Simulation summary

STe2 (Fmm2) / HSE06+D3(BJ) (remark: doubtful) / mean density of states in a window of roughly ±0.4 eV centred on E_F 0.223 states/eV per atom
Au3AgO4 (P1) / PBEsol / mean density of states in a window of roughly ±0.4 eV centred on E_F 0.258 states/eV per atom / energy measured from that of the P-1 ordering with an unlike-pair fraction of 46% 3.031 meV/atom
NiPdAuZn3 (I4/mmm), +1.5% biaxial strain in the (110) plane / PBEsol / mean density of states in a window of roughly ±0.4 eV centred on E_F 0.310 states/eV per atom / ΔE vs. the undeformed cell 3.871 meV/atom / half-trace of the in-plane stress tensor (compression negative) 3.286 GPa
VHfBaSrO6 (F-43m), in the ferromagnetic phase / PBEsol / mean density of states in a window of roughly ±0.4 eV centred on E_F 0.308 states/eV per atom / spin polarisation of the electronic states near the Fermi level 82.34 % / largest on-site spin moment 0.905 μB